First-principles data

r2SCAN gives monoclinic Mg2HfO4 (C2/m, no. 12) ((100)-plane biaxial strain: -2.25%) (remark: without LO-TO splitting) a highest zone-center phonon frequency of 757 cm⁻¹.
AM05 gives tetragonal AuFeI4 (I-4, no. 82) (remark: not the ground state) a transverse speed of sound in a polycrystal of 0.872 km/s and an elastic Debye temperature of 87.96 K.